First-principles data

eta-AuSn4 (space group Ccce), (001) surface, 13.3 Å film
functional: MACE-MPA-0 (machine-learned potential)
surface energy: 0.38 J/m2